First-principles data

HSE06 hybrid DFT gives a nitrogen-on-aluminum antisite in beta-Ca3Al2N4 a transition level above valence band (-1/-2) of 2.11 eV and a transition level below conduction band (-1/-2) of 1.64 eV.

HSE06 hybrid DFT gives aluminum substituting for tin in tetragonal rutile SnO2 a transition level above valence band (+1/0) of 0.57 eV, a transition level below conduction band (+1/0) of 2.27 eV, a transition level above valence band (0/-1) of 0.71 eV and a transition level below conduction band (0/-1) of 2.14 eV.

HSE06 hybrid DFT gives a (0 0 1)-oriented ordered Sb2Se1.5S1.5 surface in P21/m, no. 11 (Se-terminated, with Sb and Se beneath, from the bulk band edges) an ionization potential of 5.57 eV.

r2SCAN with HSE06 band edges predicts that a barium vacancy in Ba4Ti3O10 in Fmm2, no. 42 (Wyckoff position 8c at (0, 0.2, 0.0), growth conditions giving the defect its lowest formation energy) (remark: further charges may be stable) has a formation energy with Fermi level in mid gap of 1.18 eV.